Computed values

Compound & Space group & Case & Functional & Remark & Result & measured \\
\hline
Mg$_2$Ni$_{10}$As$_3$P & C2, monoclinic & -1.5% biaxial strain in the (010) plane & r²SCAN & - & unit-cell parameter a 7.337 angstrom; unit cell dimension b 9.136 angstrom; cell parameter along the c axis 6.903 angstrom; crystallographic density D$_x$ 7.252 g/cc; average nearest-neighbour interatomic distance 2.293 angstrom; minimum first-shell distance around Ni 2.156 angstrom & - \\
CsWSO$_6$ & P312, trigonal & - & DFT-LDA & doubtful: it includes the strain energy of another functional's geometry & heat of formation -1.91 eV atom⁻¹ & - \\
R-niobium(V) oxide & C2/m, monoclinic & - & HSE & - & minimum first-shell distance around O 1.761 angstrom; maximum distance from O to its first-shell neighbors 2.187 angstrom & - \\
Pb$_7$SnS$_6$Se$_2$ & P2/m, monoclinic & +1.5% biaxial strain in the (100) plane & DFT-LDA & doubtful: the gap is so narrow that the bands may be crossed or inverted & calculated minimum vertical band gap 0.101 eV & - \\
ZrHfSnS$_6$ & P3m1, trigonal & - & BEEF-vdW & - & bulk modulus B 27 GPa & - \\
C$_{10}$H$_8$Br$_2$Cl$_2$N$_2$Pt & P-1, triclinic & at 1 GPa & r²SCAN+D3(BJ) & - & lowest q = 0 optical phonon frequency ν$_{opt}$ (minus sign if imaginary) 43.69 1/cm & - \\
TiInF$_6$ & R-3m, rhombohedral & - & r²SCAN & doubtful: the cell is unstable against strain in DFT & elastic stiffness coefficient c$_{11}$ 40.12 GPa; elastic stiffness coefficient c$_{12}$ 148.4 GPa; elastic stiffness coefficient c$_{13}$ 49.20 GPa; elastic stiffness coefficient c$_{33}$ 111.1 GPa; elastic stiffness coefficient c$_{44}$ 0.83 GPa & - \\
PbCu$_2$SiTe$_4$ & I222, orthorhombic & - & PET-OMat-S (machine-learned potential) & - & cell volume per atom 28.7 Å^3/atom & - \\
Sb$_2$Se$_5$ (antimony pentaselenide) & C2/m, monoclinic & - & PET-OMat-S (machine-learned potential) & doubtful: it includes the strain energy of another functional's geometry & heat of formation -0.08 eV atom⁻¹ & - \\
FeRh$_2$Ga$_3$ & P4/mmm, tetragonal & - & HSE & - & cell volume per atom 12.8 Å^3/atom & - \\
Sr$_2$TcO$_4$ & I4/mmm, tetragonal & - & DFT-LDA & - & heat of formation -2.71 eV atom⁻¹ & - \\
NiCo$_6$Ge & P-6m2, hexagonal & -0.75% biaxial strain in the (0001) plane & HSE & doubtful: the run may have ended in a false, metastable or unconverged electronic or spin state & net magnetization 1.45 μB/atom & - \\
Na$_2$ThSb$_2$ & P-3m1, trigonal & - & SevenNet-0 (machine-learned potential) & - & cell volume per atom 31.9 Å^3/atom & - \\
C$_3$H$_6$S & P2$_1$/c, monoclinic & - & r²SCAN+D3(BJ) & - & hole effective mass (harmonic mean over directions) 2.918 mₑ & - \\
AgSc$_2$CSn & P4/mmm, tetragonal & - & r²SCAN & - & D(E) averaged from about 0.2 eV below to about 0.2 eV above E$_F$ 0.360 states/eV per atom; Hill-averaged shear modulus G$_H$ 58.77 GPa; Hill-averaged Young's modulus 148.1 GPa; elastic stiffness coefficient c$_{11}$ 210.0 GPa; elastic stiffness coefficient c$_{12}$ 50.99 GPa; elastic stiffness coefficient c$_{13}$ 56.97 GPa & - \\
Cu7Si2 & P-3m1 & - & BEEF-vdW & - & cell volume per atom 12.3 Å^3/atom & - \\
As$_2$O$_3$ (arsenic(III) oxide) & R3m, rhombohedral & -2% uniaxial strain along [1-100] & rVV10 & doubtful: it relaxed to a cell whose proportions differ from the given one's by over 8% & hole effective mass (harmonic mean over directions) 1.105 mₑ; strain-induced change in total energy 2.488 meV atom⁻¹; σ (uniaxial, tension positive) -2.190 GPa & - \\
NiAu3In & I4mm & -1% biaxial strain in the (100) plane & GGA-PBEsol & - & D(E) averaged from about 0.2 eV below to about 0.2 eV above E$_F$ 0.522 states/eV per atom; strain-induced change in total energy -0.185 meV atom⁻¹; average in-plane stress (σ$_{xx}$ + σ$_{yy}$)/2 (tensile > 0) 0.096 GPa & - \\
NaClF & I4/mmm, tetragonal & - & r²SCAN & - & cell volume per atom 17.0 Å^3/atom & - \\
Nb$_5$Pd & P4/mmm, tetragonal & - & PET-OMAD-S (machine-learned potential) & - & elastic stiffness coefficient c$_{44}$ 32.82 GPa; Voigt-Reuss-Hill Poisson ratio ν$_{VRH}$ 0.400; longitudinal sound speed in the polycrystalline material 4.764 km s⁻¹; transverse acoustic velocity v$_T$ in polycrystalline form 1.945 km s⁻¹; Debye temperature Θ$_D$ from the average sound velocity 254.3 K & - \\
TaCo$_3$ & I4/mmm, tetragonal & - & GGA-PBEsol & - & D(E) averaged from about 0.2 eV below to about 0.2 eV above E$_F$ 1.250 states/eV per atom; relative energy vs. the R-3m polymorph 56.45 meV atom⁻¹ & - \\
Nb$_3$Ru$_2$Mo$_2$ & R-3m, rhombohedral & - & r²SCAN & - & bulk modulus B 240 GPa & - \\
NbAu$_2$Zn & Fm-3m, cubic & - & MACE-MPA-0 (machine-learned potential) & - & cell volume per atom 17.4 Å^3/atom & - \\
HfSe$_3$ (hafnium triselenide) & Cmcm, orthorhombic & - & r²SCAN+D3(BJ) & - & cell volume per atom 23.8 Å^3/atom & - \\
Zn2SnPbW2O12 & P-3 & on the lattice of Zn2SnGeW2O12 & HSE & - & calculated band gap E$_g$ 3.16 eV & - \\
MnWN$_2$ & P6$_3$/mmc, hexagonal & - & HSE03 & - & net magnetization 1.23 μB/atom & - \\
SiC (silicon carbide) & P3m1, trigonal & -1% uniaxial strain along [1-100] & HSE & - & calculated band gap E$_g$ 2.54 eV & unstrained SiC (2H, P63mc): band gap 3.3 eV (indirect) \\
In$_7$GaSe$_4$S$_4$ & P3m1, trigonal & -3% biaxial strain in the (0001) plane & r²SCAN+D3(BJ) & - & cell volume per atom 26.2 Å^3/atom & - \\
NbSn3S5Se3 & Cm & at 1 GPa & r²SCAN & - & cell volume per atom 24.2 Å^3/atom & - \\
TiVCr2N4 & Pmm2 & at 4.5 GPa & WC & doubtful & D(E) averaged from about 0.2 eV below to about 0.2 eV above E$_F$ 0.474 states/eV per atom; spin polarization near the Fermi level -26.34 %; largest single-site spin moment (m$_{max}$) 2.070 μ_B & - \\
Mg$_3$LaSc$_2$ & P4/mmm, tetragonal & - & GGA-PBEsol & - & D(E) averaged from about 0.2 eV below to about 0.2 eV above E$_F$ 1.049 states/eV per atom; Hill-averaged shear modulus G$_H$ 22.95 GPa; Hill-averaged Young's modulus 58.75 GPa; elastic stiffness coefficient c$_{11}$ 57.59 GPa; elastic stiffness coefficient c$_{12}$ 35.35 GPa; elastic stiffness coefficient c$_{13}$ 40.22 GPa & - \\
Co6HfGe4 & P-6m2 & - & PET-OMat-S (machine-learned potential) & - & bulk modulus B 181 GPa & - \\